Be4ZnCd3Se8 (P1) | r2SCAN | ΔH_f -0.83 eV/atom
ordered Ta0.8Nb0.2 (P-1) | LAK | calculated band gap 0.00 eV
BaCaSr2Au8 (C2/m) | HSE06 | average DOS within approximately ±0.4 eV of the Fermi level 0.298 states/eV per atom
Rb2Mg3GeP4 (C222) | r2SCAN | cell volume per atom 25.7 Å³/atom
WV2TaC4 (R3m) | HSE06 | calculated band gap 0.00 eV
MgPb2Se3 (P-3m1), (0001)-plane biaxial strain: +2.4% | PBEsol | lowest zone-center optical phonon frequency (negative if imaginary) 48.85 1/cm | mean phonon thermal conductivity κ_ph at a temperature of 300 K 0.949 W m⁻¹ K⁻¹ | lattice thermal conductivity perpendicular to the c axis at 300 K 0.891 W m⁻¹ K⁻¹ | κ_L along the c axis at 300 K 1.065 W m⁻¹ K⁻¹ | isotropic average of the lattice thermal conductivity tensor at 300 K in the absence of isotopic disorder 0.951 W m⁻¹ K⁻¹
AuAg (Pmmn) | HSE06 | ΔH_f -0.05 eV/atom; vs measured: Ag0.5Au0.5 (alloy, Fm-3m): formation enthalpy = -0.95 kcal/mol (solid solution)
LiNaAl2S4 (I-4) | WC | cell volume per atom 21.3 Å³/atom
AgSO4 (P-1), (010)-plane biaxial strain: +1.5% | r2SCAN | calculated band gap 0.00 eV
Nb4Co3Ir (I4/mmm), -4.5% uniaxial deformation along [110], cell otherwise fixed | MGGAC | average DOS within approximately ±0.2 eV of the Fermi level 0.895 states/eV per atom
La2Ru2Zn (Immm) | HSE06 (remark: doubtful: it includes the strain energy of another functional's geometry) | ΔH_f -0.28 eV/atom
CaAu5Zn (I-4m2), on the lattice of SrAu5Zn | HSE06 | calculated band gap 0.00 eV
Ba2TiPtO6 (Fm-3m) | r2SCAN (remark: doubtful) | m_e* 0.39 m_e
HfZr2PtS8 (C2/m) | LDA (remark: doubtful: it includes the strain energy of another functional's geometry) | ΔH_f -1.38 eV/atom
Ca3Se2Te (P-3m1) | PBEsol+D3 | harmonic mean of the directional hole effective masses 0.381 m_e
Sn2GePb5 (Cmm2) | LDA (remark: without LO-TO splitting) | highest-frequency Γ mode without LO–TO splitting 192 1/cm
InGa3Al3As7 (R3m) | PET-OMAD-S (machine-learned potential) | mean phonon thermal conductivity κ_ph at a temperature of 300 K 15.36 W m⁻¹ K⁻¹ | lattice thermal conductivity perpendicular to the c axis at 300 K 18.05 W m⁻¹ K⁻¹ | κ_L along the c axis at 300 K 9.975 W m⁻¹ K⁻¹ | isotropic average of the lattice thermal conductivity tensor at 300 K in the absence of isotopic disorder 15.47 W m⁻¹ K⁻¹
Be4CdZn3Se8 (P3m1) | PET-MAD-S 1.6 (machine-learned potential) | lowest zone-center optical phonon frequency (negative if imaginary) 27.45 1/cm | mean phonon thermal conductivity κ_ph at a temperature of 300 K 10.52 W m⁻¹ K⁻¹ | lattice thermal conductivity perpendicular to the c axis at 300 K 12.89 W m⁻¹ K⁻¹ | κ_L along the c axis at 300 K 5.778 W m⁻¹ K⁻¹ | isotropic average of the lattice thermal conductivity tensor at 300 K in the absence of isotopic disorder 11.29 W m⁻¹ K⁻¹
Ni3SnN (Pm-3m), (111)-plane biaxial strain: -3% | MACE-MPA-0 (machine-learned potential) | energy relative to the unstrained structure 12.69 meV per atom | ⟨σ_∥⟩ (tension positive) -6.376 GPa
SrMg2O3 (Immm) | GAM | cell volume per atom 12.7 Å³/atom
ScAlN2 (P3m1) | PBEsol | calculated lowest direct band-gap energy E_dir 3.047 eV
MgGeAs2 (Pna21) | PBEsol | highest Gamma-point phonon wavenumber of the calculated cell 289.2 1/cm | harmonic mean of the directional hole effective masses 0.177 m_e
Rh2GaGe (Fm-3m) | PBEsol | cell volume per atom 13.7 Å³/atom
Pd5AgSi (P4/mmm) | PET-OMat-S (machine-learned potential) | cell volume per atom 15.8 Å³/atom
AuCuGa2Te3Se (Cm) | PET-MAD-S 1.6+D3(BJ) (machine-learned potential) | G_VRH 20.80 GPa | VRH Young's modulus 55.72 GPa | highest Gamma-point phonon wavenumber of the calculated cell 231.8 1/cm | excess enthalpy over a mechanical mixture of I-42m AuCuGa2Te4 and I-42m AuCuGa2Se4 6.824 meV per atom | Poisson's ratio ν_H in the Hill approximation 0.340 | longitudinal sound speed in the polycrystalline material 3.578 km s⁻¹
RbMgTlF4 (I4mm), (001)-plane biaxial strain: -1.2% | r2SCAN+D4 | cell volume per atom 15.9 Å³/atom
ordered Sn0.2Ge0.4Si0.4 (Imm2) | r2SCAN-L | ΔH_f 0.09 eV/atom
RbAlTe2 (I4/mcm) | TPSS | calculated band gap 2.01 eV
Al2Si (P-3m1) | r2SCAN+rVV10 | average DOS within approximately ±0.2 eV of the Fermi level 0.309 states/eV per atom | average band velocity magnitude at E_F 10.88 10⁵ m/s
WTi2C3 (Cm) | BEEF-vdW | calculated band gap 0.00 eV
AgAuGa2Se4 (I-4) | PET-OMat-S (machine-learned potential) | single-crystal elastic constant C44 11.45 GPa | Poisson's ratio ν_H in the Hill approximation 0.381 | longitudinal sound speed in the polycrystalline material 3.439 km s⁻¹ | isotropic aggregate V_S 1.509 km s⁻¹ | Debye temperature derived from elastic moduli 171.9 K
Zn6TaV3O16 (Cm) | PBEsol | average ε_∞ 4.820 | orientationally averaged refractive index in the long-wavelength limit 2.196